First-principles data

With DFT-r2SCAN, we obtain for a dilute Al solute in Cu2HgSnS4 in I-42m (remark: it replaces Sn; with a chemical potential of -0.51 eV for the replaced atom) a solution enthalpy referenced to the pure solute element of -2.32 eV.
Calculations on monoclinic Y(SeO3)F(100) in P21/m, No. 11 (F-terminated, with Se beneath) with DFT-r2SCAN yield an isotropic part of the surface stress tensor (positive for tension) of 0.8 N/m.
Calculations on orthorhombic Ba3Ga2N4(001) in Pnna, No. 52 (terminated by 3 Ba, with 2 N beneath, from the bulk band edges) with DFT-HSE06 yield an ionisation energy of 2.41 eV.
With DFT-r2SCAN, we obtain for monoclinic SrB2S4(010) in P21/c, No. 14 (S-terminated, with B beneath, from the bulk band edges) an electron affinity χ of 2.62 eV.
With r2SCAN+U, we obtain for the (0001) surface of NiGeO3 in R-3 (ending in Ni over 3 O, from the bulk band edges) an electron affinity χ of 2.06 eV.
With DFT-r2SCAN, we obtain for the (001) surface of CaAs2 in P21/m (ending in As over Ca) an isotropic part of the surface stress tensor (positive for tension) of -2.8 N/m.
Calculations on rhombohedral Cu3TaTe3Se(11-20) in R3m, No. 160 (Te-terminated, with half a layer of Cu and CuTaTeSe beneath, from the bulk band edges) with r2SCAN+rVV10 yield an ionisation energy of 4.58 eV.
With r2SCAN+rVV10 with HSE06 band edges, we obtain for a native antimony interstitial in cubic ordered AlSb0.25As0.75 in P-43m, No. 215 (remark: further charges may be stable) a trap level Et − Ev (3+/+) of 0.20 eV, a trap depth Ec − Et (3+/+) of 1.16 eV, a trap level Et − Ev (+/-) of 1.06 eV and a trap depth Ec − Et (+/-) of 0.30 eV.
With DFT-r2SCAN, we obtain for tetragonal ordered Mg0.5Hg0.25Cd0.25S(110) in I-42m, No. 121 (Mg2S2-terminated, with HgCdS2 beneath, from the bulk band edges) an electron affinity χ of 4.15 eV.
With DFT-HSE06, we obtain for C on Bi's site in BaMg2Bi2 in P-3m1 a trap level Et − Ev (0/-) of 0.02 eV and a trap depth Ec − Et (0/-) of 1.10 eV.
With DFT-r2SCAN, we obtain for tetragonal CuAl2AsSe2(116) in I-4m2, No. 119 (CuAl2AsSe2-terminated, with CuAl2AsSe2 beneath, from the bulk band edges) an ionisation energy of 5.05 eV.
Calculations on orthorhombic BiIn2S4(011) in Imma, No. 74 (terminated by half a layer of Bi, with In beneath) with r2SCAN+rVV10 yield a γ_surf of 0.29 J m-2.